Calculated properties

DFT (PBEsol) run on interstitial C at the Σ9 (221)[1-10] symmetric tilt grain boundary in fluorite CoSi2, one solute atom per 1.27 nm² (remark: not checked against measurements; it's nearly two separate defects in one place) finished: segregation energy from its most stable form, which pushes one Co off its site into an interstice, in bulk CoSi2 (negative if bound) (most stable site) = -0.33 eV
rev-vdW-DF2 run on interstitial F at the coincidence interface of Si-terminated CoSi2(111) with two sheets of graphene, one solute atom per 1.10 nm², matched at 3:7 surface cells, rotated by 10.9°, graphene strained by 0.1% and 0.1% (remark: not checked against measurements; an idealized interface, with no sites tried inside the graphene) finished: segregation energy from its most stable form, which pushes one Co off its site into an interstice, in bulk CoSi2 (negative if bound) (most stable site) = -2.53 eV